Calculated properties

Q: What does PBEsol on r²SCAN+rVV10 geometries give for a freestanding (001)-oriented monoclinic HfO₂ (P21/c) thin film with a thickness of 6 cation layers (2×1 cell, bare, doped with 2 Al for Hf and 1 O vacancy per 53 Å² cell, dopants in the second cation layer) (remark: the same calculation in r2SCAN+rVV10 missed its lab check)?
A: The dopant site energy relative to the mid-film position (negative = more stable) is -0.360 eV per Al.

Task: estimate the r²SCAN on HSE06 geometries result for copper replacing titanium in antiferrodistortive TiSrO₃ (charge -2, spin 1/2, about C1 symmetry, nucleus: Cu with 6 O at 1.98 to 2.11 Å, part of the defect and with the most spin) (remark: transition-metal guests' couplings missed their lab check; much of the isotropic part may be the PAW potential's error; some of the distortion may be the host's own; the orbital term is left out, and may be large).
Answer: isotropic hyperfine coupling constant a_iso for ⁶³Cu -202 MHz

Task: estimate the HSE06 at r²SCAN's lattice result for C on Al's site in alpha-Al2O3 (R-3c) (charge +1, C3 symmetry).
Answer: mean C–O distance (defect C to 3 O neighbours) 1.292 Å

Task: estimate the ωB97X-D3(BJ) result for gaseous IrH(SiH3)(acac)(CO) (acac: acetylacetonate).
Answer: dipole moment 4.37 D

Q: What does r²SCAN+rVV10 give for a free-standing (112) film of 6 cation layers cut from anatase (I41/amd) TiO2 (with 1 HCl taken up on each face per 29 Å² cell) (remark: not checked against measurements; sensitive to the arrangement of H; the k-mesh can miss a band edge)?
A: The VBM depth below the mean vacuum level of the two faces is 8.55 eV, the average electron affinity (EA) of the top and bottom surfaces is 5.93 eV and the theoretical energy band gap (counting any surface states) is 2.63 eV.

Q: What does HSE06 on r²SCAN geometries give for an O atom (bonded to 2 In and 1 Ga at 1.84 to 2.14 Å) in InGaZnO₄ with an amorphous structure (no defects, quench #3) (remark: such values missed their lab check; a learned potential made the glass)?
A: The ¹⁷O quadrupolar coupling constant C_Q is 5.55 MHz.

Task: estimate the r²SCAN+rVV10 result for monoclinic (P21/c) ZrO2 with uncompensated vacancies on 3.12% of the O sites (clamped to the polar phase's (111) plane at 0% biaxial strain, in its own lowest orientation, Zr32O62 cell) (remark: not checked against measurements; the monoclinic phase is strongly distorted).
Answer: tr(ε^S)/3 (static, relative) 30.9, static permittivity normal to the film at fixed strain, with its long axis at about 55° to the film's normal, its twofold axis at about 55° to the film's normal and the normal within its acute angle 24.6, ⟨ε_∞⟩ 5.39, smallest principal component of the clamped static dielectric tensor 17.7, median principal value of the static relative permittivity tensor, constant strain 26.1 and ε_max^S (static, largest principal value) 48.9

Task: estimate the r²SCAN+rVV10//rev-vdW-DF2 result for the reaction CCCCC* → CCC* + C2* on Al-terminated Al3Ti(110) (remark: the same calculation in rev-vdW-DF2 missed its lab check).
Answer: activation barrier relative to the adsorbed reactant 1.04 eV

Q: What does ωB97M-V//ωB97X-D3(BJ) give for the fragmentation of an isolated Co(SiH₃)(CO)₄ molecule into Co(CO)₄⁻ and SiH₃ upon electron attachment (remark: not checked against measurements; the double hybrid and the other functionals disagree)?
A: The thermochemical threshold E_th(0 K) is 0.03 eV.

Q: What does a collision-limit estimate on ωB97M(2)//PBE0-D3(BJ) give for the gas-phase reaction SnH3I → SnH2I + H (remark: not checked against measurements)?
A: The upper bound on log10(k∞/s⁻¹) at 200 °C is -16.9, the upper bound on log10(k∞/s⁻¹) at 300 °C is -10.9 and the upper bound on log10(k∞/s⁻¹) at 400 °C is -6.8.

Task: estimate the a collision-limit estimate on PBE0-D3(BJ) result for the gas-phase reaction [BCl2(NH2)]2 → 2 BCl2(NH2) (remark: not checked against measurements).
Answer: upper bound on log10(k∞/s⁻¹) at 200 °C 12.0

Task: estimate the r²SCAN result for Cu diffusion along the (10-13)[1-210] symmetric tilt grain boundary in hcp Ru (remark: this method missed its lab check).
Answer: segregation energy relative to the most stable site in bulk Ru (negative = favourable) -0.60 eV